Computed values

crystal, symmetry, system, theory, remark, result
Mn6Mo3CrV2, No. 107, -, DFT-PBEsol, -, computed energy band gap 0.00 eV
Cr2CaSrO8, No. 119, "neutral vacancy on the Cr sublattice (site 2 of 2), 36-atom simulation cell, with respect to the elemental phases", DFT-HSE06, doubtful, formation energy E_f 14.95 eV
AlIr2NbSr, No. 119, "neutral Ir self-interstitial, 25-atom simulation cell", TASK, -, density of electronic states g(E) within roughly 0.4 eV on either side of the Fermi level 0.577 states/eV per atom
FrAlGe, P4/nmm, -, DFT-PBEsol, doubtful, density of electronic states g(E) within roughly 0.4 eV on either side of the Fermi level 0.169 states/eV per atom
Zn3Fe4, -, "(001) thin film, t_film ≈ 10 Å, surface ∥ parent {100}_cubic, outermost Zn → In", DFT-HSE06, doubtful, workfunction 3.84 eV
Al2Mn2YC, No. 123, -, PBEsol+DMFT, -, largest long-lived d-shell local moment in the paramagnetic state 0.975 Bohr magnetons; maximum instantaneous local moment of a d shell 2.119 Bohr magnetons
InAu6Cu2, No. 71, -, PET-MAD-S 1.6 (machine-learned potential), doubtful: the cell and its end members may not have kept one structure, formation energy referenced to the I4/mmm phases of Cu8In and Au8In -12.04 meV atom⁻¹
SnTi2ZrSe8, No. 12, "neutral antisite Sn on the Ti sublattice, 36-atom simulation cell, with respect to the elemental phases", r2SCAN-L, doubtful: it includes the strain energy of another functional's geometry, formation energy E_f 2.76 eV